First-principles data

CaGaAlS4 (I-4)
functional: DFT (r2SCAN)
high-frequency dielectric constant ε_∞: 4.65
lowest optical phonon frequency at Γ: 98 cm-1
highest phonon frequency at Γ with the non-analytical term correction: 512 cm-1
average polar-mode frequency ⟨ω⟩: 151 cm-1

SrAu2Ge2 (I4/mmm)
functional: r2SCAN, for the best-conducting or the mean polarisation
remark: above a zero of ε1 at 4.82 eV that is too damped to count
lowest plasmon energy (best-conducting or mean polarization): 13.95 eV